Calculated properties

We ran hybrid DFT (HSE06) on BiGaHf$_2$Pt$_2$ (Pmn2$_1$) (remark: doubtful: it includes the strain energy of another functional's geometry) and found that its total-energy difference E − E(ordered I$\bar{4}$2d) is 7.416 meV atom⁻¹. When wurtzite-stannite Ag$_2$GeHgS$_4$ is calculated with CAM-B3LYP, the calculated energy band gap is 4.07 eV. We ran hybrid DFT (HSE06) on HgO$_6$Ta$_2$ (P4$_2$/mnm) ((001)-plane biaxial strain: -3%) and found that its calculated energy band gap is 3.71 eV. We ran DFT (r2SCAN) on Pb4As2O (I4mm) (on the lattice of Ba4As2O) and found that its calculated min. direct gap is 0.588 eV. When As$_3$Be$_4$Rb (P4/mmm) is calculated with hybrid DFT (HSE06), the calculated min. direct gap is 1.463 eV and the orientationally averaged effective hole mass (harmonic average) is 0.272 m_e. When AsPTa (P2/c) (+0.8% [010] uniaxial strain) is calculated with r2SCAN-L, the strain-induced change in total energy is 0.690 meV atom⁻¹ and the uniaxial stress (tension positive) is 1.777 GPa. We ran DFT (LDA) on Al$_2$Co$_2$NiRu (P3m1) (remark: doubtful) and found that its cell volume per atom is 11.3 Å^3/atom. We ran r2SCAN+D3(BJ) on C$_2$CsCu (P4/mmm) and found that its electron effective mass m* is 0.44 m_e.